Compound, Space group, Case, Functional, Workfunction [eV]
Pd13Ga5, C2/m, (11-2) surface, r2SCAN, 4.82
Ni1 Sc1 Zn1(021) surface, Cmcm, non-spin-polarized, r2SCAN, 3.26
O5 Sr2 Ti2(102) surface, P4/mmm, -, r2SCAN, 3.31
As1 Pd8 Sn2(102) surface, P4/mmm, -, r2SCAN, 4.34
D019 WIr3(20-21) surface, -, -, r2SCAN, 5.23
Cu1 Gd1 Sb2(111) surface, P4/nmm, -, r2SCAN, 4.14
Fe3 Si2 Tm1(20-21) surface, P6/mmm, -, r2SCAN, 3.90
La2Zn5Al, Cmcm, (100) surface, r²SCAN+rVV10, 3.66
Ir3 Ru1(213) surface, I4/mmm, -, r2SCAN, 5.00
Hf2 Pd1 Tc1(110) surface, Fm-3m, -, r²SCAN+rVV10, 4.42
breithauptite (NiSb), P63/mmc, "(21-30) surface, no spin", r2SCAN, 4.53
Cu3 Te2(100) surface, P21/m, -, r2SCAN, 4.72
CrB-type HfAl(061) surface, -, -, r2SCAN, 4.42
K1 Mo3 Te3(31-40) surface, P63/m, -, r²SCAN+rVV10, 3.55
Fe6 Ge5(20-1) surface, C2/m, -, r2SCAN, 4.34
Hf2Sb3Te, Pnnm, (011) surface, r²SCAN+rVV10, 4.65